compound, symmetry, system, theory, result
rhombohedral ordered PbS₀.₂Se₀.₄Te₀.₄, R3m, +1.2% biaxial strain in the (0001) plane, PET-OMat-S (machine-learned potential), "elastic strain energy 1.704 meV/atom; average in-plane normal stress (+ tensile, − compressive) 0.683 GPa"
tetragonal SmAsO₄, I4₁/a, -2.4% uniaxial strain along [100], MACE-MPA-0 (machine-learned potential), elastic strain energy 3.400 meV/atom; uniaxial stress σ (positive in tension) -3.461 GPa
tetragonal perovskite BaTiO₃, -, -0.75% biaxial strain in the (100) plane, GGA-PBE, "elastic strain energy 1.020 meV/atom; average in-plane normal stress (+ tensile, − compressive) -1.648 GPa"
trigonal Al₂Cu, P-3m1, "+1.5% uniaxial strain along [1-100], other dimensions held", PET-MAD-S 1.6 (machine-learned potential), elastic strain energy 1.427 meV/atom; uniaxial stress σ (positive in tension) 2.103 GPa
Ruddlesden-Popper Ba₂SnO₄, I4/mmm, "+3% biaxial strain in the (001) plane, other dimensions held", PET-OMat-S (machine-learned potential), "elastic strain energy 19.05 meV/atom; average in-plane normal stress (+ tensile, − compressive) 5.448 GPa"
hexagonal La2O3, P-3m1, -3% biaxial strain in the (0001) plane, r²SCAN, "elastic strain energy 23.28 meV/atom; average in-plane normal stress (+ tensile, − compressive) -7.831 GPa"
tetragonal SnPbS₂, P4/mmm, +1.5% shear strain between [110] and [001], revPBE, elastic strain energy 0.378 meV/atom; τ_shear 0.299 GPa
tetragonal Pb₄SnSe₅, I4/mmm, +2.4% biaxial strain in the (001) plane, GGA-PBE, "elastic strain energy 12.40 meV/atom; average in-plane normal stress (+ tensile, − compressive) 2.584 GPa"